Simulation summary

crystal; symmetry; method; result
BiScS2; P2/c; r2SCAN+rVV10; "mean Bader charge (Bi) 0.52 e; mean Bader charge (Sc) 1.86 e; mean Bader charge (S) -1.19 e"
Sr2Au2Sn; Immm; DFT-r2SCAN; "absorption of a small sphere in water (400 to 700 nm) 27 μm²/μm³; absorption of a small sphere in water (700 to 1350 nm) 4.0 μm²/μm³"
Ho4GaSbS9; Aea2; DFT-r2SCAN; "quadrupole coupling size (Sb) 334 MHz; highest NQR line (Sb) 93.7 MHz"
La2YZnS5; Cmc21; DFT-r2SCAN; "shear modulus 37.0 GPa; Young's modulus 95.1 GPa; Poisson ratio 0.29; density 4.85 g/cm³; hydrostatic bulk modulus 73.0 GPa; universal anisotropy index 0.61"
monoclinic CuC32N8Cl16; C2/m; r2SCAN+rVV10; "mean Bader charge (Cu) 1.10 e; mean Bader charge (C) 0.37 e; mean Bader charge (N) -1.30 e; mean Bader charge (Cl) -0.16 e"
orthorhombic V2MoAl; Ama2; DFT-r2SCAN; energy of formation -0.23 eV per atom
rhombohedral Pd12Au6Sb; R-3; DFT-r2SCAN; "plasma frequency 3.97 eV; rms Fermi velocity 4.06 ×10⁵ m/s; resistivity times mean free path 14.6 ×10⁻¹⁶ Ω m²; lowest plasma frequency 3.70 eV; highest plasma frequency 4.48 eV; resistivity times mean free path along best axis 11.8 ×10⁻¹⁶ Ω m²"
orthorhombic FeUSe3; Cmcm; DFT-r2SCAN; calculated band gap 0.38 eV